Simulation summary

Formula, Space group, Case, expt., Theory, Remark, Result
GeS2, I-42d, -, -, LDA, doubtful: it relaxed to a cell whose proportions differ from the given one's by over 8%, lowest q = 0 optical phonon frequency ν_opt (minus sign if imaginary) 92.28 cm-1
BaPb2N2, P-3m1, -, -, HSE06, -, lowest q = 0 optical phonon frequency ν_opt (minus sign if imaginary) 42.42 cm-1
Au3Cu, Pm-3m, "uniaxial strain ∥ [111]: -4.5%, transverse dimensions constant", -, r²SCAN, -, lowest q = 0 optical phonon frequency ν_opt (minus sign if imaginary) 83.91 cm-1
Ir6RhTi, Fm-3m, -, -, PBEsol, -, lowest q = 0 optical phonon frequency ν_opt (minus sign if imaginary) 100.4 cm-1; total EPC strength λ 0.314; mean free path le of conduction electrons at 300 K 9.548 nm
Al5InP6, C222, -, -, GFN1-xTB (tight binding), -, lowest q = 0 optical phonon frequency ν_opt (minus sign if imaginary) 77.80 cm-1
NaScSe2, I-42d, -, -, r²SCAN, doubtful: it relaxed to a cell whose proportions differ from the given one's by over 8%, lowest q = 0 optical phonon frequency ν_opt (minus sign if imaginary) 57.35 cm-1; average ε∞ 4.246; zero-frequency electronic refractive index (directional average) 2.061; optical birefringence (extraordinary minus ordinary) 0.009
Br3Fr2I2Na3, C2/m, -, -, PET-MAD-S 1.6 (machine-learned potential), -, lowest q = 0 optical phonon frequency ν_opt (minus sign if imaginary) 26.80 cm-1
MgTiAgIn, P4mm, -, -, PET-OMat-S (machine-learned potential), -, lowest q = 0 optical phonon frequency ν_opt (minus sign if imaginary) 81.73 cm-1
NbNi2TiZn2, P-3m1, +1% [1-100] uniaxial strain, -, PBEsol, -, lowest q = 0 optical phonon frequency ν_opt (minus sign if imaginary) 104.5 cm-1
RbAgSnCl6, P312, -, -, PET-OMat-S (machine-learned potential), -, lowest q = 0 optical phonon frequency ν_opt (minus sign if imaginary) 16.89 cm-1
CaGa4P4S, R3m, -, -, r²SCAN, -, lowest q = 0 optical phonon frequency ν_opt (minus sign if imaginary) -29.77 cm-1; average ε∞ 8.280; zero-frequency electronic refractive index (directional average) 2.877
ZrPt2SSe5, P3m1, -, -, rVV10, -, lowest q = 0 optical phonon frequency ν_opt (minus sign if imaginary) 25.84 cm-1
ScPtPd2, P4/mmm, at 10 GPa, -, HSE06, -, lowest q = 0 optical phonon frequency ν_opt (minus sign if imaginary) 138.4 cm-1
TiNi2, Cmcm, -, -, PBEsol, -, lowest q = 0 optical phonon frequency ν_opt (minus sign if imaginary) 125.9 cm-1
C3Ca3Se, Cmmm, -, -, PET-MAD-S 1.6+D3(BJ) (machine-learned potential), -, lowest q = 0 optical phonon frequency ν_opt (minus sign if imaginary) 49.56 cm-1
NbPd2V, P4/mmm, at the lattice parameters of TaNbPd2, -, MACE-MPA-0 (machine-learned potential), -, lowest q = 0 optical phonon frequency ν_opt (minus sign if imaginary) 103.3 cm-1
lime (CaO), -, "(111) biaxial strain, ε = +0.8%", "unstrained CaO (cubic, Fm-3m): refractive index 1.838 (at 589 nm, 298 K); unstrained CaO (rock-salt, Fm-3m): electronic permittivity 3.3", LDA, -, lowest q = 0 optical phonon frequency ν_opt (minus sign if imaginary) 282.5 cm-1; average ε∞ 3.869; zero-frequency electronic refractive index (directional average) 1.967; optical birefringence (extraordinary minus ordinary) -0.006
Nb2Pd3, Immm, -, -, r²SCAN, -, lowest q = 0 optical phonon frequency ν_opt (minus sign if imaginary) 87.71 cm-1
CdHg2Te3, I-4m2, -, -, r²SCAN, -, lowest q = 0 optical phonon frequency ν_opt (minus sign if imaginary) 19.79 cm-1
CFO3RbSr, P-6m2, -, -, LDA, -, lowest q = 0 optical phonon frequency ν_opt (minus sign if imaginary) 91.43 cm-1; average ε∞ 2.515; zero-frequency electronic refractive index (directional average) 1.586; optical birefringence (extraordinary minus ordinary) -0.116
In4PdZn, P4/mmm, -, -, PBEsol, -, lowest q = 0 optical phonon frequency ν_opt (minus sign if imaginary) 72.54 cm-1; phonon contribution to the basal-plane electrical resistivity at 300 K 7.813 micro-ohm cm; phonon-limited resistivity along the c axis at 300 K 8.268 micro-ohm cm; total EPC strength λ 0.368; mean free path le of conduction electrons at 300 K 14.70 nm
CSi6Sn, Pm, -, -, PET-OMat-S (machine-learned potential), -, lowest q = 0 optical phonon frequency ν_opt (minus sign if imaginary) 63.85 cm-1
BaLi2O4Zr, I-42m, -, -, r²SCAN, -, lowest q = 0 optical phonon frequency ν_opt (minus sign if imaginary) 140.3 cm-1
Co3S4V, P-43m, -, -, HSE06, -, lowest q = 0 optical phonon frequency ν_opt (minus sign if imaginary) -85.79 cm-1
Ba2AuInO4, P4/mmm, -, -, PBEsol, -, lowest q = 0 optical phonon frequency ν_opt (minus sign if imaginary) 52.63 cm-1; strong optical absorption onset E_onset at 10 μm⁻¹ 3.325 eV; reflectance at 589 nm 18.53 %; index of refraction n for 589 nm light 2.511; k (589 nm) 0.039; index of refraction n for 193 nm light 1.962
AgAuSn, F-43m, -, -, HSE06, -, lowest q = 0 optical phonon frequency ν_opt (minus sign if imaginary) 105.3 cm-1
Mg2O4Zr, C2/m, -, -, r²SCAN, -, lowest q = 0 optical phonon frequency ν_opt (minus sign if imaginary) 157.3 cm-1; average lattice thermal conductivity at 300 K 13.44 W/mK; average κL at 300 K (isotopically pure) 13.60 W/mK
ordered W0.25Mo0.75N, P3m1, -, -, PBEsol, -, lowest q = 0 optical phonon frequency ν_opt (minus sign if imaginary) 49.97 cm-1
Hf4LiCu, Cmmm, -, -, r²SCAN, -, lowest q = 0 optical phonon frequency ν_opt (minus sign if imaginary) 108.4 cm-1
AlBP2, P-4m2, +0.5% biaxial strain in the (001) plane, -, PBEsol, -, lowest q = 0 optical phonon frequency ν_opt (minus sign if imaginary) 179.8 cm-1; average lattice thermal conductivity at 300 K 85.07 W/mK; κph(300 K) perpendicular to the c axis 91.01 W/mK; phonon thermal conductivity along the c-axis at 300 K 73.18 W/mK; average κL at 300 K (isotopically pure) 86.26 W/mK
CaCsSb, P4/nmm, -, -, r²SCAN, -, lowest q = 0 optical phonon frequency ν_opt (minus sign if imaginary) 42.93 cm-1; average lattice thermal conductivity at 300 K 1.402 W/mK; κph(300 K) perpendicular to the c axis 1.738 W/mK; phonon thermal conductivity along the c-axis at 300 K 0.730 W/mK; average κL at 300 K (isotopically pure) 1.419 W/mK
Al2CuNiPt2Ti2, P-4m2, -, -, PET-OMat-S (machine-learned potential), -, lowest q = 0 optical phonon frequency ν_opt (minus sign if imaginary) -36.44 cm-1